Calculations on TaSiO4 in C2/m with r2SCAN with independent particles and G0W0's gap, at long wavelengths yield a long-wavelength birefringence in the independent-particle approximation of 0.751 and a static refractive index in the independent-particle approximation of 2.32.

Calculations on hexagonal V₃GeC₂ in P6₃/mmc with r²SCAN yield a volume per atom of 10.8 Å³ per atom.

With r2SCAN+rVV10, we obtain for Tl2SrTiSe4 in P21212 a crystal density of 6.09 g/cm³, a decomposition energy (negative if stable) of 44 meV per atom and an atomisation energy per atom of 4.02 eV/atom.

Calculations on rhombohedral In₃SeS₃ in R3m with r2SCAN+rVV10, from the optical spectrum yield a ħω_p (Drude) of 3.42 eV.

Calculations on rhombohedral Sr₅Sm₂Rh in R-3m with r2SCAN, for the best-conducting or the mean polarisation (remark: above a zero of ε1 at 0.24 eV that is too damped to count) yield an energy of the lowest-lying plasmon mode for the most conducting or the mean polarization of 8.98 eV.

Calculations on monoclinic ordered Sb₂Te₀.₅Se₂.₅ in P2₁ (gap: HSE06) with r2SCAN+rVV10 with the gap of HSE06, with independent particles yield a layer thickness d (OD = 3, λ = 193 nm) of 54 nm, a thin-film refractive index (n) at λ = 193 nm of 1.18 and an Im(ñ) of the film at 193 nm of 2.07.

Calculations on monoclinic Cu₆Cr₃RhMo₄O₂₄ in C2/c with r²SCAN yield a ΔH_f of -1.65 eV/atom.

Calculations on monoclinic TlInF₆ in P2₁/m with r²SCAN yield a volume per atom of 12.0 Å³ per atom.